Simulation summary

Nb$_3$CrAl$_2$Ge$_2$ in P3m1, no. 156 by DFT-PBEsol (remark: not the ground state; without LO-TO splitting) => highest optical phonon frequency at Γ 364 cm-1